Calculated properties

| Formula | Space group | System | Method | Remark | Result | experiment |
|---|---|---|---|---|---|---|
| SnTa₄O₁₁ | P2/c | - | DFT-r2SCAN | - | magnetic moment 0.00 μB/atom | - |
| CmB6 | Pm-3m | interstitial H | DFT-r2SCAN | - | binding energy of a single interstitial H atom -1.41 eV; excess volume of the cell with one added H atom over the pristine cell 3.4 Å³; change in total magnetization of the cell upon insertion of one H atom 0.00 μ_B | - |
| K₆Li₅TlBa₅Zn₆GeF₃₆ | Cm | neutral vacant Zn site | DFT-r2SCAN | - | change in total supercell magnetisation on introducing a vacancy 0.00 μ_B | - |
| MoRe₂Al₆ | C222 | - | DFT-r2SCAN | - | transport spin polarization (negative if minority spins dominate) 0.00 %; minimum plasma energy ħω_p over all directions 2.26 eV; ω_p (maximum over directions) 2.85 eV; ρλ figure of merit 26.6 10⁻¹⁶ Ω m²; (ρλ)_min (best transport axis) 21.6 10⁻¹⁶ Ω m²; ρλ along the worst axis 31.9 10⁻¹⁶ Ω m² | - |
| Na₃LaAs₂ | P3̄m1 | - | DFT-r2SCAN | - | ρ_calc 4.13 g/cc; E_hull (compound itself excluded from the hull) 57 meV/atom; crystal binding energy relative to isolated atoms 3.07 eV per atom | - |
| NaSc₂HfTaN₅ | Cm | - | DFT-r2SCAN | - | mean atomic volume 11.3 Å³ per atom | - |
| TbRu₂Si₂ | I4/mmm | - | DFT-r2SCAN | - | ρ_calc 8.36 g/cc; E_hull (compound itself excluded from the hull) -176 meV/atom; density of states at the Fermi level 0.42 per eV per atom | - |
| InZr₄N₅ | R3̄m | - | DFT-r2SCAN | - | mean atomic volume 14.0 Å³ per atom | - |
| MgHf2TaN4 | P4/mmm | - | DFT-r2SCAN | - | calculated band gap 0.00 eV | - |
| HgCdO₂ | C2/m | - | HSE06+D3 | - | heat of formation -0.70 eV per atom | - |
| CuAlP₂Se₆ | R3 | - | r2SCAN+D4 | - | mean atomic volume 23.2 Å³ per atom | - |
| Tl8Ge5O14 | R-3c | - | DFT-HSE06 | - | heat of formation -1.30 eV per atom | - |
| BiAs₃O₉ | Cc | - | DFT-r2SCAN | - | magnetic moment 0.00 μB/atom | - |
| Ti5S2 | I4/mmm | - | r2SCAN+rVV10 | - | magnetic moment 0.00 μB/atom | - |
| Y₂UN₃ | Immm | - | DFT-r2SCAN | - | bulk modulus 170 GPa | - |
| tin diselenide | Fd3̄m | - | r2SCAN+rVV10 | - | calculated band gap 0.55 eV | SnSe2 (trigonal, P-3m1): band gap 0.97 eV |
| PaFe | Cmcm | without spin polarization | r2SCAN+rVV10 | - | bulk modulus 151 GPa | - |
| Zr₁₅WO₉N₁₆ | R3 | (31̄2̄1) face | DFT-r2SCAN | may be polar | surface energy γ 1.83 J m⁻² | - |
| LaB₉ | P3̄m1 | - | r2SCAN+rVV10 | - | ρ_calc 3.66 g/cc; E_hull (compound itself excluded from the hull) 38 meV/atom; crystal binding energy relative to isolated atoms 6.50 eV per atom; density of states at the Fermi level 0.07 per eV per atom | - |
| La₂Pd₂S | P3̄m1 | - | DFT-r2SCAN | - | heat of formation -1.22 eV per atom | - |
| SrCa₃Mn₈O₁₆ | Pm | - | r2SCAN+U | - | mean atomic volume 11.1 Å³ per atom | - |
| SrMg₂Te₃ | Pnma | - | r2SCAN+rVV10 | - | magnetic moment 0.00 μB/atom | - |
| K₈Sr₈BiV₇O₃₂ | P1 | - | DFT-r2SCAN | - | mean atomic volume 15.8 Å³ per atom | - |
| CaAlSiN3 | Cc | - | DFT-r2SCAN | - | bulk modulus 182 GPa | - |
| InAl₂P₃ | Cc | - | DD-RSH-CAM with spin-orbit coupling | - | offset of the lowest direct gap above the band gap calculated with DD-RSH-CAM 0.21 eV | - |
| B₂SO₆ | C2 | - | DFT-HSE06 | - | calculated band gap 8.53 eV | - |
| Ba₄Ge₅Si₃O₂₀ | P1 | - | DFT-HSE06 | - | magnetic moment 0.00 μB/atom | - |
| Sr5GdYAl(BNO2)(BO3)5 | P1 | - | DFT-r2SCAN | the magnetic order is undecided | magnetic moment 0.22 μB/atom | - |
| Mg₅CdS₆ | C2/m | - | G0W0 with spin-orbit coupling | - | calculated band gap 3.74 eV | - |
| IrPt₂Al₂ | I4/mmm | - | DFT-r2SCAN | - | magnetic moment 0.00 μB/atom | - |
| Hf(CN2)2 | P21/c | - | DFT-r2SCAN | - | magnetic moment 0.00 μB/atom | - |
| Ni2Cu4Sn5 | C2/c | (112) surface, slab: large | RPBE | - | energy of hydrogen adsorption with the revised Perdew–Burke–Ernzerhof (RPBE) functional -0.25 eV; energy of sulfur adsorption with the revised Perdew–Burke–Ernzerhof (RPBE) functional -1.04 eV; RPBE adsorption energy difference E_ads(H) − E_ads(S) 0.79 eV | - |